Simulation summary

formula; symmetry; case; functional; remark; result
Pt2NiAg2Cu7; Pmm2; -; r2SCAN; -; average DOS within approximately ±0.4 eV of the Fermi level 0.427 states/eV per atom
Ti3C2Ge; P6_3/mmc; [1-100] axis strained uniaxially by -3%; WC; -; average DOS within approximately ±0.4 eV of the Fermi level 0.312 states/eV per atom
HfV3O8; C222; -; PBEsol; -; "average DOS within approximately ±0.4 eV of the Fermi level 0.528 states/eV per atom; spin polarization ratio near the Fermi energy 90.42 %; largest local magnetic moment (spin contribution) 1.076 μB"
Ta2NbCN2; Amm2; -; revTPSS; -; average DOS within approximately ±0.4 eV of the Fermi level 0.232 states/eV per atom
Mo3SnS8; Pmm2; -; r2SCAN+rVV10; doubtful: the average over energy may be far from the value at the Fermi level itself, and can even change the other way; average DOS within approximately ±0.4 eV of the Fermi level 0.197 states/eV per atom
ZrTa3Nb4N8; P3m1; at a pressure of 9 GPa; PBE; -; average DOS within approximately ±0.4 eV of the Fermi level 0.229 states/eV per atom
Nb2WMoS8; Pmm2; +3% biaxial strain in the (010) plane; r2SCAN+rVV10; -; "average DOS within approximately ±0.4 eV of the Fermi level 0.365 states/eV per atom; energy difference ΔE with respect to the unstrained lattice 27.03 meV atom⁻¹; mean in-plane normal stress in the tension-positive convention 7.539 GPa"
CoNi2Al3; C2/m; -; PBEsol; -; "average DOS within approximately ±0.4 eV of the Fermi level 0.589 states/eV per atom; energy difference ΔE with respect to the P21/m ordered configuration 9.162 meV atom⁻¹"